1. splitting of CHNH* into co-products CH* and NH* on the (321) face of molybdenum: RPBE//rev-vdW-DF2 activation energy from the adsorbed reactant 0.70 eV
2. bare Cu(111), reaction C4H9S* → C4H9* + S* at a full inhibitor layer of butanethiol (bound by BuSH → C4H9S* + ½ H2; 6.1 per nm²), 1.48 nm² cell: RPBE//r²SCAN+rVV10 (remark: r2SCAN+rVV10 missed its lab check on layers' densities and losses) kinetic barrier 1.61 eV
3. silicon nitride wet-etch step in which H2O cleaves the Si-N bond of the model cluster Si(NH2)2F-NH2 in aqueous solution, extra explicit H2O: 3, medium: pure water, mechanism: associative: B3LYP-D4/C-PCM (remark: this method missed its lab check; ωB97M-V's Si-N barriers are far below those from measured etch rates) ΔG(lower → upper point) at T = 25 °C using the barrier-determining pair from ωB97M-V 64.3 kJ/mol
4. amorphous SiO2 with 4.1×10¹⁴ OH/cm², reaction O-H* + Mo(MeCp)(CO)2(NO) → O-Mo(CO)2(NO)* + MeCpH (Mo(MeCp)(CO)2(NO) = dicarbonyl(methylcyclopentadienyl)(nitrosyl)molybdenum), 1.45 nm² supercell: r²SCAN+rVV10 (remark: one patch of a glass that a learned potential made; the slab has a lower form) bond distance of the new Mo-O bond in the final state 2.02 Å
5. amorphous In-Ga-Zn oxide (In:Ga:Zn = 1:1:4), Ga atom (bonded to 5 O; 3.71 Å from the defect) at an O vacancy (charge 0; the missing O was bonded to 1 In and 3 Zn; nearest metals Zn at 1.5 Å, Zn at 1.7 Å, Zn at 1.8 Å, In at 2.3 Å and Zn at 3.3 Å): HSE06 on r²SCAN geometries (remark: such values missed their lab check; a learned potential made the glass) NQCC C_Q for Ga-71 -13.9 MHz
6. bare MgO(100), etch step *MgBr + HBr(g) → *MgBr-Br + H (on 1 O) (HBr splitting its H-Br bond; once the site has reacted with 1 HBr), 1.41 nm² cell: HSE06-D3(BJ)//r²SCAN+rVV10 (remark: not checked against measurements; a barrierless path may exist; a lower path may exist; the product isn't quite the equation's) activation energy Ea of the reverse reaction from an intermediate 0.99 eV
7. uncovered (0001) face of ruthenium, C atom (in C14H17Ru; bonded to 2 H and C, and to 2 Ru of the surface) of the adsorbed product of the step Ru(EtCp)2 → C14H17Ru* + H* (Ru(EtCp)2 dissociates at a C-H bond of an ethyl's CH3), adsorption density 0.99 nm⁻²: RPBE ΔSCF on r²SCAN+rVV10 geometries (remark: its lab check passed, but had no case like this; the product may have lower forms) C 1s binding energy (referenced to the Fermi level, calibrated to one measured line) 284.29 eV
8. aqueous species IrCl6²⁻, spin-1/2 octahedral complex: ωB97M-V/SMD//B3LYP-D4 with no outer waters energy of the highest occupied molecular orbital -9.061 eV, energy of the lowest unoccupied molecular orbital (which may be diffuse) -2.275 eV, gas-to-solution transfer energy (continuum solvent model) -674.1 kJ/mol, dipole moment in the center-of-mass frame 0.01 D
9. transformation of H3PO4 + Si(OH)3(OSiF3) into Si(OH)3(OP(O)(OH)2) + SiF3(OH) with H2O as the solvent, non-ionized species at 1 mol·L⁻¹ in pure water, solvent not modeled explicitly: r²SCAN-D4/SMD//B3LYP-D4 (remark: checked against only a few measurements) Gibbs free energy of reaction at 25 °C 7.5 kJ/mol
10. gas-phase ligand exchange between Ni(CH2CHCH2)2 and Zn(C2H5)2 to form Ni(CH2CHCH2)(C2H5) and Zn(CH2CHCH2)(C2H5): ωB97M-V//ωB97X-D3(BJ) (remark: not checked against measurements) enthalpy of reaction at 298 K 90.2 kJ/mol, ΔG_rxn (100 °C, 1 bar) 81.9 kJ/mol, ΔG_rxn (200 °C, 1 bar) 79.9 kJ/mol, ΔG_rxn (300 °C, 1 bar) 77.9 kJ/mol, ΔG_rxn (400 °C, 1 bar) 76.0 kJ/mol
11. amorphous Ga-Zn-O with Ga:Zn = 1:5, O atom (of a hydroxyl; neighbours Ga at 1.91 Å (which has 4 O), Zn at 2.02 Å (4 O), Zn at 2.21 Å (4 O); H at 1.015 Å; 1.01 Å from the defect) at interstitial H (charge -1; as a hydroxyl; nearest metals Zn at 2.2 Å, Ga at 2.3 Å, Zn at 2.5 Å, Zn at 2.6 Å and Zn at 2.7 Å): r²SCAN (remark: not checked against measurements; a learned potential made the glass; metals trap two of the electrons, and in HSE06 such forms are almost never as stable as charge +1; includes a lasting rearrangement of the glass; without the cell's charged background, about 0.2 eV higher per unit of positive charge; with the core hole its sign may differ) initial-state O 1s core-level binding energy shift relative to the O average in the defect-free film 0.66 eV, O 1s binding energy shift without final-state effects, relative to the same atom in the absence of the defect -0.11 eV
12. F occupying the oxygen site in amorphous 2:2:1 In-Ga-Zn oxide, site-averaged value: HSE06 (remark: a learned potential made the glass; not checked against measurements; some sites trap no further electrons; some of its traps are shallow in r2SCAN, and may ionise in a larger cell) transition level (+/-) below Ec -0.68 eV
13. diamond cubic Si (space group Fd-3m), Ge on Si's site next to a vacancy of Si, net spin 1 μB at charge +1 and 0 μB at charge 0: HISS + one-dimensional multiphonon theory with HSE06 coupling (remark: the spin is unsure; a lower electronic state was found; the carrier changes its orbital on the way; from an extrapolated curve; other routes probably dominate; such values missed their lab check badly, and real capture can be far faster) electron-capture cross section of the +1 charge state at 300 K, direct multiphonon process 4.5e-15 cm²
14. gas-phase dissociative ionization e⁻ + AlCl3(py) → AlCl2(py) + Cl⁺ + 2 e⁻, py: pyridine: PBE0-D3(BJ)//ωB97X-D3(BJ) (remark: not checked against measurements) thermochemical threshold Eth(0 K) 18.18 eV
15. amorphous Al2O3 on ZnO(11-20), O atom (bonded to 3 Al at 1.78 to 1.88 Å; 5.8 Å into the amorphous Al2O3 from the interface) in a stack: PBEsol ΔSCF on HSE06 geometries (remark: atoms' shifts narrowly missed their lab check; one small model of the interface; includes this model's interface dipole) ΔBE(O 1s) vs. the ZnO interior mean 0.44 eV, O 1s XPS shift (initial-state part, referenced to the average peak position inside the ZnO) -0.91 eV, O 1s final-state shift vs. the mean BE inside the ZnO layer 1.35 eV
16. β-Si3N4(0001) with surface densities of 6.0 nm⁻² for NH2 and 6.0 nm⁻² for NH, band of the umbrella of CH3 bonded to N (3 modes per cell) at the reacting site after the step N-H* + Hf(NEtMe)4 → N-Hf(NEtMe)3* + HNEtMe, cell area 1.5 nm²: r²SCAN+rVV10 (remark: such values missed their lab check in r2SCAN+rVV10; the product may have lower forms) harmonic frequency ω of the band's lowest-frequency mode 1428 cm-1, ω_harm (highest mode of the band) 1435 cm-1